crystal  space group  theory  V/N [A^3/atom]
ZnCd$_2$MgSe$_4$  P3m1  DFT (PBEsol)  26.2